Calculated properties

formula & symmetry & theory & L* (CIELAB colour) & color coordinate a* & CIELAB yellow-blue coordinate b* & chroma in the CIE L*a*b* colour space \\
\hline
orthorhombic Zn2Au3Mg2 & Cmmm & r²SCAN & 92 & -1 & 0.00 & 1 \\
hexagonal Pd2LaSrSb2 & P6_3/mmc & r²SCAN+rVV10 & 70 & 0.00 & 3 & 3 \\
monoclinic AuCu2Pd2 & C2/m & r²SCAN & 81 & 1 & 5 & 5 \\
rhombohedral SnNi2Se3 & R-3m & r²SCAN+rVV10 & 80 & 0.00 & 4 & 4 \\
tetragonal Au2Pd4La2Ge & I4/mmm & r²SCAN & 75 & 6 & 4 & 7 \\
Sr2InSn2 & P4/mnc & r²SCAN & 76 & 2 & -1 & 2 \\
rhombohedral ZnIrSr2 & R3m & r²SCAN+rVV10 & 72 & 6 & -6 & 8 \\
La2Ag4Al5 & Fmmm & r²SCAN & 81 & -1 & 3 & 3 \\
orthorhombic ZnIr6Sc5 & Immm & r²SCAN & 77 & 3 & 17 & 17 \\
rhombohedral Ti5P2Te4 & R-3m & r²SCAN+rVV10 & 74 & 0.00 & 1 & 1 \\
orthorhombic PdRhNi2 & Pmmm & r²SCAN & 88 & 1 & 3 & 3 \\
tetragonal PtIrRh2 & P4/mmm & r²SCAN & 91 & -1 & 2 & 2 \\